Simulation summary

Crystal	Symmetry	System	Method	Remark	Result
β-Si3N4(0001) slab whose surface carries 6.0 F atoms and 6.0 NH species per nm²	-	ligand transfer F* + Ga(NMe2)3 → NMe2* + GaF(NMe2)2, which hands NMe2 to a top Si atom (originally bonded to 3 N and 1 F), cell area 1.50 nm²	rev-vdW-DF2//r²SCAN+rVV10	r2SCAN+rVV10 missed its lab check on barriers	E(TS) − E(adsorbed state) 1.12 eV; ETS relative to the separated reactants 0.57 eV; reverse activation energy from the adsorbed products 0.79 eV; overall barrier including desorption (largest rise from any state to a later one) 1.12 eV
Mg3CdTe4	P-43m	Pt-on-Mg substitution, ordered alloy, Pt and Mg chemical potentials of 0 and 0 eV, respectively, referenced to the pure elements	r²SCAN+rVV10 with HSE06 band edges	not checked against measurements	defect formation energy at the valence band maximum (q = +2) 2.72 eV; defect formation energy at the valence band maximum (q = +1) 2.83 eV; defect formation energy at the valence band maximum (q = 0) 3.50 eV; defect formation energy at the valence band maximum (q = -1) 5.17 eV; defect formation energy at the valence band maximum (q = -2) 7.67 eV; formation energy (EF = Eg/2) 3.50 eV
Ni(CH2CHCH2)2* + H* → Ni(CH2CHCH2)* + CH3CHCH2* over the Ni-terminated δ-Ni2Si (100) surface (cell axes b < a < c)	-	-	harmonic transition-state theory on rev-vdW-DF2	this method missed its lab check on barriers; the barrier may be far too high, as the path may not begin at the reactant's lowest pose	log₁₀(k1/s⁻¹), forward step, per site with θ = 1 for each adsorbed reactant, T = 200 °C 4.2; log₁₀(k1/s⁻¹), forward step, per site with θ = 1 for each adsorbed reactant, T = 300 °C 5.7; log₁₀(k1/s⁻¹), forward step, per site with θ = 1 for each adsorbed reactant, T = 400 °C 6.8
the B20 CoSi(001) / 7 atomic planes of N-terminated rock-salt TiN(111) / B20 CoSi(001) junction	-	listed from the bottom up, matched at 5:12:5 surface cells, strained by up to 2.4%, each crystal's close-packed rows turned from the last one's by 7° then 7°	PBEsol	the same calculation in r2SCAN missed its lab check; an idealized interface	W_adh (lower CoSi/TiN interface) 2.18 J/m²
the reaction SiCl2N(CH3)2* → SiClN(CH3)2* + Cl* on Co/Si-terminated CoSi2(110)	-	-	harmonic transition-state theory on rev-vdW-DF2	this method missed its lab check on barriers	log₁₀ of the forward rate constant kf (s⁻¹) at 200 °C 10.6; log₁₀ of the forward rate constant kf (s⁻¹) at 300 °C 11.2; log₁₀ of the forward rate constant kf (s⁻¹) at 400 °C 11.7; common logarithm of the rate constant of the back reaction in s⁻¹ per site, at 300 °C and unit coverages 12.1
MoSi2(112) surface reaction SiCl4* → SiCl3* + Cl* (tetragonal structure, Si-terminated slab, 16.9 at./nm² of preadsorbed Si)	-	A = 1.24 nm²	RPBE//rev-vdW-DF2	the layer has a lower arrangement that the search missed; the surface itself rearranges; counts from the reactant's rearranged layer; DFT didn't follow the whole path	ETS − E(gas-phase reactant) 0.58 eV; transition-state destabilization relative to the clean surface, both energies referenced to the gas (positive = less stable) -0.78 eV
amorphous In-Ga oxide (In:Ga = 1:5)	-	Ga atom (with a share of the trapped electrons; neighbours O at 1.87, 1.89 and 1.91 Å; nearest metal In at 2.74 Å; 1.62 Å from the defect) at an O vacancy (charge 0; the missing O was bonded to 1 In and 2 Ga; nearest metals Ga at 1.6 Å, Ga at 2.1 Å, In at 2.2 Å, Ga at 3.0 Å and Ga at 3.3 Å)	r²SCAN ΔSCF	not checked against measurements; a learned potential made the glass	EB(Ga 2p) − ⟨EB(Ga 2p, defect-free film)⟩ -0.32 eV
amorphous Ta2O5 surface at a coverage of 4.7 OH per nm²	-	C atom (in C2H5Al; bonded to 2 H, C and Al) of the adsorbed product of the step O-H* + O-AlEt2* → (O)2AlEt* + C2H6 (earlier: AlEt3 monomer binds at O-H and loses Et as C2H6), coverage = 0.79/nm2	r²SCAN ΔSCF on r²SCAN+rVV10 geometries	its lab check passed, but had no case like this; one small patch, and a learned potential made the glass; the surface is metastable, as it has a lower form; the product may have lower forms	binding energy Eb of the carbon 1s level with respect to the vacuum level of the surface without adsorbates (calibrated to one measured line) 288.17 eV
Al(CH3CH(CH2)CH3)3 adsorbed on Al/Ni-terminated NiAl(110) precovered with 1.8 CH3CH(CH2)CH3 per nm²	-	A = 1.64 nm²	rev-vdW-DF2	an adsorbed state may be short-lived	shortest Al–Ni bond length between adsorbate and surface 2.67 Å; nearest-neighbour distance from adsorbate Al to surface Al 3.13 Å; maximum Al–C bond distance in the adsorbate 2.05 Å; d_max(C-C) within the adsorbate 1.55 Å
the reaction CHCHCHCHCH* + O* → CHCHCHCHC* + OH* on Pt(111)	-	-	rev-vdW-DF2	not checked against measurements	ΔE_rxn (species adsorbed separately) -0.07 eV
Ta diffusion along the (11-23)[1-100] symmetric tilt grain boundary in hcp Ru	-	-	PBEsol	the same calculation in r2SCAN missed its lab check	energy barrier for migration along [1-100] of the pair formed by Ta on a Ru site and a Ru vacancy 1.97 eV; energy barrier for migration along [11-2-2] of the pair formed by Ta on a Ru site and a Ru vacancy 1.97 eV
amorphous SiO2 surface at a coverage of 4.1 OH per nm²	-	C atom (in a molecule with no bond to the surface; bonded to H, 2 C and Ru; C-C 1.43 to 1.52 Å, C-Ru 2.18 Å; one of 4 alike) of intact adsorbed (benzene)(1,3-cyclohexadiene)ruthenium, coverage = 0.69/nm2	HSE06 ΔSCF on r²SCAN+rVV10 geometries	not checked against measurements; one small patch, and a learned potential made the glass; the surface is metastable, as it has a lower form	core-level C 1s binding-energy shift (relative to C bonded to H, 2 C and Ru in gaseous Ru(C6H6)(chd), a mean over 4 such atoms) -0.18 eV
bare Ta(110) surface	-	surface Ta atom (bonded to H and 10 Ta; level with the adsorbate-free surface's top heavy atom; one of 2 alike) beside reacted SiH2Cl2 (split into SiH (on Ta), H (on Ta) and 2 × Cl (on Ta)), coverage = 0.81/nm2	r²SCAN ΔSCF on r²SCAN+rVV10 geometries	its lab check passed, but had no case like this; other products may be lower	Ta 4f7/2 binding energy (referenced to the Fermi level, calibrated to one measured line) 21.85 eV; tantalum 4f7/2 core-electron binding energy shift (ΔCEBE) from the same level in the substrate 0.28 eV; ΔBE_initial(Ta 4f7/2) vs. substrate peak 0.37 eV; screening component of the substrate-referenced tantalum 4f7/2 binding-energy shift -0.09 eV
amorphous oxide with a metal composition of In:Ga:Zn = 1:2:1	-	Ga atom (bonded to 4 O; 3.54 Å from the defect) at an O vacancy (charge +2; the missing O was bonded to 1 In, 2 Ga and 1 Zn; nearest metals In at 2.2 Å, Ga at 2.3 Å, Ga at 2.3 Å, Zn at 2.4 Å and Ga at 3.2 Å)	r2SCAN	such values missed their lab check; a learned potential made the glass; includes a lasting rearrangement of the glass	nuclear quadrupole coupling constant C_Q of ⁷¹Ga 15.1 MHz; EFG asymmetry parameter η 0.66
Si2Cl6* dissociation to SiCl2SiCl3* + Cl* on the Co/Si termination of CoSi(100), Cl-precovered at 6.8 nm⁻²	-	A = 1.17 nm²	rev-vdW-DF2	this method missed its lab check on clean surfaces' barriers; it binds differently on the clean surface	transition-state destabilization relative to the clean surface, both energies referenced to the gas (positive = less stable) 3.38 eV
Mo2C	Pbcn	K diffusing by the vacancy mechanism, substituting for Mo, with an Mo vacancy partner, cell setting a < c < b, rich conditions bounded by the elemental phases or by spontaneous vacancy formation, other compounds neglected	r2SCAN	this method missed its lab check; diffusion in real samples may be far faster	activation energy of diffusion with equilibrium vacancies, Mo-rich 4.60 eV; activation energy of diffusion with equilibrium vacancies, C-rich 4.35 eV
*Al(CH3)Cl → *Al(CH3) + *Cl over Ni(111)	-	-	harmonic transition-state theory on optB88-vdW//rev-vdW-DF2	the same calculation in rev-vdW-DF2 missed its lab check on barriers; the saddle is mainly another motion than the bond's breaking	log₁₀ of the forward rate constant kf (s⁻¹) at 200 °C 11.3; log₁₀ of the forward rate constant kf (s⁻¹) at 300 °C 11.5; log₁₀ of the forward rate constant kf (s⁻¹) at 400 °C 11.6; common logarithm of the rate constant of the back reaction in s⁻¹ per site, at 300 °C and unit coverages 10.5
F-43m ZnTe with [Cu_Zn] = 1.1×10²¹ cm⁻³ (6.25% of Zn sites)	-	regular array of uncharged dopant atoms, r2SCAN+rVV10-optimized cell of the undoped host, spin-orbit effects omitted	LAK on r²SCAN geometries	the same calculation in HSE06 missed its lab check	calculated doping-induced band gap change between the host-like band edges -0.153 eV
Si2H6 adsorbed on Si-terminated C54-TiSi2(111) precovered with 5.9 I per nm²	-	1.36 nm² cell	optB88-vdW//rev-vdW-DF2	the same calculation in rev-vdW-DF2 missed its lab check on clean surfaces; the layer has a lower arrangement that the search missed	adsorption energy E_ads (negative = bound) -0.50 eV
WC	P-6m2	Fe(i) diffusion	r2SCAN	not checked against measurements	activation energy for migration within the (001) plane 2.95 eV; upper bound on the migration barrier for three-dimensional diffusion 4.47 eV; transition-state solution energy of Fe, highest saddle, vs. elemental bulk Fe 9.41 eV
uncoated MgO(100) substrate	-	ordered monolayer of the phosphonic acid C4H11O3P (R-PO(OH)2 → RPO3H* + H*, R = butyl, H* on a surface anion), molecular coverage 3.25 nm⁻², 2 per periodic cell	rev-vdW-DF2	this kind of calculation missed its lab check; such changes were mostly too negative	coating-induced vacuum level shift without band bending 0.99 eV
diamond cubic Si	-	substitutional Au impurity neighboring a substitutional Al impurity, lowest formation energy configuration for each q	HSE06	the spin is unsure	Fermi level above EV at which the stable charge state changes between 0 and -1, for a hydrostatic volume change of -1.5% 0.583 eV; Fermi level above EV at which the stable charge state changes between 0 and -1, for a hydrostatic volume change of +1.5% 0.599 eV; (0/-1) transition level above the valence band maximum under -2% biaxial (001) in-plane strain, for the lowest-energy orientation 0.373 eV; (0/-1) transition level above the valence band maximum under +2% biaxial (001) in-plane strain, for the lowest-energy orientation 0.357 eV; (0/-1) charge transition level above the VBM at -1% strain under uniaxial stress along [110], most favorable defect orientation 0.491 eV; (0/-1) charge transition level above the VBM at +1% strain under uniaxial stress along [110], most favorable defect orientation 0.496 eV
4H-SiC	-	Si-on-C antisite neighboring a Si-on-C antisite, 4H polytype, charge +2, on the C site with 4 Si at 1.88 to 1.90 Å, atom: Si with 3 C at 1.84 to 1.88 Å and 1 Si at 2.34 Å, bonded to the defect's own Si	r²SCAN ΔSCF	such values missed their lab check; the frozen core may make Si's shifts 10 to 20% too large	Si 2p core-level shift relative to the same site in the perfect crystal 0.72 eV; Si 2p core-level shift with respect to the site-averaged pristine bulk value 0.70 eV; initial-state component of the silicon 2p XPS chemical shift, referenced to the same crystallographic site in the defect-free host 1.02 eV; final-state contribution to the Si 2p core-level shift relative to the same site in the perfect crystal -0.30 eV
H2 adsorbed on the mixed aluminum/scandium-terminated (111) face of Al3Sc already carrying 16.4 aluminum adatoms per square nanometer	-	A = 1.16 nm²	optB88-vdW//rev-vdW-DF2	the same calculation in rev-vdW-DF2 missed its lab check on clean surfaces	adsorption energy E_ads (negative = bound) -0.07 eV
Ga vacancy (V_Ga) near the heterojunction of pseudomorphic Al0.25Ga0.75N with GaN(0001)	-	in Al0.25Ga0.75N, 4.2 Å from interface 1 (GaN (0001), Ga face, against Al0.25Ga0.75N), 4 N first neighbours	HSE06	one site in one model; a metastable level; a broken-symmetry spin state; this method missed its lab check	defect level above the GaN VBM for a change of charge from +1 to 0 with atoms frozen in the initial-state geometry 1.06 eV; relaxation energy after the vertical transition from charge +1 to 0 0.36 eV; defect level above the GaN VBM for a change of charge from 0 to +1 with atoms frozen in the initial-state geometry 0.34 eV; relaxation energy after the vertical transition from charge 0 to +1 0.35 eV; configuration coordinate displacement ΔQ for the +1/0 transition 1.4 amu^½ Å
amorphous Ga2O3	-	O atom (bonded to 3 Ga at 1.84 to 1.93 Å) (the lower in coupling of 2 such), defect-free, quenched sample 7	r2SCAN	such values missed their lab check; a learned potential made the glass	¹⁷O NMR quadrupolar coupling parameter C_Q 5.35 MHz; EFG asymmetry parameter η 0.49
amorphous Al2O3 with 7.2 OH per nm²	-	surface O atom (bonded to H and 2 Al; donating an H bond to O; 2.5 Å below the adsorbate-free surface's top heavy atom) beside intact adsorbed Hf(OEt)4, coverage 0.45 per nm²	HSE06 ΔSCF on r²SCAN+rVV10 geometries	its lab check passed, but had no case like this; one small patch, and a learned potential made the glass; the surface is metastable, as it has a lower form; a bond of the surface opens	binding energy Eb of the oxygen 1s level with respect to the vacuum level of the surface without adsorbates (calibrated to one measured line) 537.90 eV; oxygen 1s core-electron binding energy shift (ΔCEBE) from the same level in the substrate 1.91 eV
interstitial hydrogen in amorphous indium aluminum zinc oxide (In:Al:Zn = 3:1:2)	-	-	DD-PBE0	a learned potential made the glass; not checked against measurements	site-to-site standard deviation of the minimum single-hop proton migration barrier to another O, q = +1 0.31 eV
amorphous oxide with a metal composition of In:Ga:Zn = 1:3:2	-	O atom (bonded to 1 In, 2 Ga and 1 Zn; 3.80 Å from the defect) at interstitial H (charge +1; as a hydroxyl; nearest metals Ga at 2.4 Å, Ga at 2.5 Å, Ga at 2.5 Å, Zn at 2.6 Å and In at 3.1 Å)	r2SCAN	not checked against measurements; a learned potential made the glass; without the cell's charged background, about 0.2 eV higher per unit of positive charge; with the core hole its sign may differ	initial-state O 1s core-level shift (CLS) from the mean O binding energy in the defect-free film 0.57 eV; initial-state ΔBE(O 1s) vs. the same atom without the defect 0.18 eV
Ge4Se3S	P-1	Si-on-Se substitution, ordered compound, not a random alloy, Wyckoff site 2i, 3 × Ge at d_avg = 2.57 Å	r²SCAN+rVV10 with HSE06 band edges	-	(0/2-) thermodynamic transition level above the valence band edge 0.52 eV; (0/2-) thermodynamic transition level below the conduction band edge 0.93 eV
the aqueous cleavage of the Si-N bond of Si(NH2)3-NH2 (a cluster model of silicon nitride) by H3PO4	-	6 further explicit waters, etchant at 1 mol/L, associative path	ωB97M-V/SMD//B3LYP-D4	this method missed its lab check	electronic energy of the pre-reaction complex with respect to the separated reactants -90.6 kJ/mol; ΔE_elec of TS1 (Si–O formation, H transfer) vs. separated reactants -57.1 kJ/mol; electronic energy of the adduct intermediate relative to the separated reactants -174.8 kJ/mol; second-step (Si–N bond scission) transition-state electronic energy relative to the reactants at infinite separation -110.4 kJ/mol; electronic energy of the product complex relative to the isolated reactants -197.2 kJ/mol
complex between the products Rh(PF3)4 and OH of the gas-phase RhH(PF3)4 + O abstraction reaction	-	triplet electronic state	ωB97X-D3(BJ)	-	S − S(separated reactants) at 298 K and 1 bar -67.7 J/(mol K); Σq_Hirshfeld (atoms of reactant 1) 0.14 e; excess of spin-up over spin-down electrons on the first reactant's atoms 1.03